* one C atom replacing Si in the vicinity of the SiO2/4H-SiC(1-100) interface, 2.0 Å into the 4H-SiC from interface 1, at a site bonded to 4 C, Fermi level at the VBM of 4H-SiC, against graphite and Si: r²SCAN (remark: one site in one model; includes a wider rearrangement of the stack; not checked against measurements) ΔEf, charge state +2 5.62 eV
* tetragonal (P42/nmc) HfO2 with Y on 6.25% of the cation sites and compensating vacancies on 1.56% of the O sites, clamped to the polar phase's (001) plane at -1% biaxial strain, in its own lowest orientation, one quasi-random Hf30Y2O63 cell: r2SCAN+rVV10 (remark: this method missed its lab check; functionals disagree widely) εr^S (static, mean) 57.7, static permittivity normal to the film at fixed strain, with its fourfold axis in the film's plane 78.0, smallest eigenvalue of the static εr tensor at zero strain change 19.3, second-largest principal static permittivity at constant strain 50.7, largest eigenvalue of the static dielectric tensor at fixed strain 103.0
* zinc-blende Si0.5Ge0.5, Fe_Si, ordered compound, not a random alloy, M_tot(q = -1) = 5 μB, M_tot(q = -2) = 4 μB: HISS (remark: this method missed its lab check) (-/2-) defect level above the top of the valence band 0.87 eV, (-/2-) defect level below the bottom of the conduction band 0.48 eV
* monoclinic HfO2, Ta_Hf, charge -1, spin 1, about C1 symmetry, nucleus: Hf with 7 O at 2.06 to 2.25 Å, 3.39 Å from the atom with the most spin: HSE atomic spin population (Voronoi partitioning) 0.015 electrons, d-projected spin magnetization within the atom's PAW sphere 0.013 electrons
* bare C54-TiSi2(001), surface Ti atom (bonded to 8 Si, and to N of the adsorbate; 0.1 Å below the adsorbate-free surface's top heavy atom) beside reacted N2O (split into N2 (on Ti) and O (on Si and Ti)), coverage 0.64 per nm²: PBEsol ΔSCF on r2SCAN+rVV10 geometries (remark: its lab check passed, but had no case like this; the thin slab distorts; the surface is metastable, as it has a lower form; other products may be lower) Ti 2p3/2 BE shift from the substrate signal 0.25 eV
* Si(100)-(2×1), with one H on each dimer atom, band of the Mo-Cl stretch of Cl bonded to Mo (mixed with the motion of the slab's own bonds; one mode per cell) at the reacting site after the step Si-H* + MoCl5 → Si-MoCl4* + HCl, 1.2 nm² cell: rev-vdW-DF2 (remark: the product may have lower forms) mean internuclear distance r of the bonds taking part in the stretch 2.317 angstrom
* 4H-SiC (P63mc), S on Si's site, 4H polytype, charge -2, on the Si site with 4 C at 1.88 to 1.89 Å, atom: C with 3 Si at 1.78 Å, 2.7 Å from the defect: HSE06 ΔSCF on r2SCAN geometries (remark: such values missed their lab check) C 1s core-level shift relative to the same site in the perfect crystal -2.64 eV, C 1s core-level shift with respect to the site-averaged pristine bulk value -2.67 eV
* gaseous MoCl2(OEt), name: dichloro(ethoxo)molybdenum: binary-encounter-Bethe (BEB) theory on Hartree-Fock orbitals with an ωB97M-V threshold (remark: not checked against measurements; Hartree-Fock's electronic state may differ from DFT's) total EI cross section (70 eV) 16.6 Å², total EI cross section (100 eV) 16.4 Å², total EI cross section (200 eV) 13.2 Å², total EI cross section (500 eV) 7.82 Å², total EI cross section (1000 eV) 4.76 Å²
* TaRh2 (Pnma), r2SCAN structure, axes b < a < c: r2SCAN+SOC + Boltzmann transport with a constant mean free path (remark: the same calculation in r2SCAN missed its lab check) initial slope dρ_H/dB of the ordinary Hall resistivity for B ∥ a at 295 K (negative if electron-like) 2.79 ×10⁻¹⁰ m³/C, normal Hall coefficient at 295 K (low field along b, negative for n-type conduction) 9.66 ×10⁻¹⁰ m³/C, low-field ordinary Hall coeff. (295 K, B ∥ c, n-type negative) 10.8 ×10⁻¹⁰ m³/C, orientation-averaged normal Hall coefficient at 295 K (low field, negative for n-type conduction) 7.73 ×10⁻¹⁰ m³/C
* Ru(CH3)Cp adsorbed on Ru(0001): optB88-vdW//rev-vdW-DF2 (remark: the same calculation in rev-vdW-DF2 missed its lab check) formation energy w.r.t. Ru(s) + CH4(g) + H2(g) 5.48 eV
* reaction tmeda* → CH3N(CH3)CH2CHN(CH3)CH3* + H* on Si-terminated NiSi2(111), tmeda: tetramethylethylenediamine: r2SCAN+rVV10//rev-vdW-DF2 (remark: not checked against measurements) reaction energy for separately adsorbed reactants and products 0.13 eV
* clean CoSi2(111) surface with Si–Co–Si trilayer termination, Cl atom (in CH3AlCl; bonded to Al, and to Si of the surface) of reacted AlMe2Cl (split into CH3AlCl (on Co and Si) and CH3 (on Si)), coverage 0.91 × 10¹⁴ cm⁻²: r2SCAN ΔSCF on r2SCAN+rVV10 geometries (remark: its lab check passed, but had no case like this; other products may be lower) EB(Cl 2p3/2) (EF = 0, calibrated to one experimental line) 199.07 eV
* Me3SiNMe2/Pt(111) (clean surface), not dissociated, surface concentration 0.94E14 cm-2: r2SCAN+rVV10 (remark: this method missed its lab check) adsorption energy, negative when adsorption is favourable -1.55 eV
* ion-pair production in the gas phase (e + SiCl3(NH3) → SiCl2(NH3)⁺ + Cl⁻ + e): r2SCAN-D4//ωB97X-D3(BJ) (remark: not checked against measurements) thermodynamic threshold (T = 0 K) 6.52 eV
* the gas-phase reaction SiCl3(NiPr2) → SiHCl3 + iPrN=CMe2: ωB97M-V//PBE0-D3(BJ) (remark: not checked against measurements) molar enthalpy of reaction, Δ_rH_m, at 298 K 142.0 kJ/mol, Gibbs free energy of reaction at 298 K and 1 bar 84 kJ/mol, Gibbs free energy of reaction at 500 K and 1 bar 43 kJ/mol, Gibbs free energy of reaction at 700 K and 1 bar 3 kJ/mol
* ionizing electron–SiCl(OSiH3) collision in the gas phase that yields the SiCl cation, a neutral SiH3O fragment and 2 free electrons: PBE0-D3(BJ)//ωB97X-D3(BJ) (remark: not checked against measurements) thermodynamic threshold (T = 0 K) 12.70 eV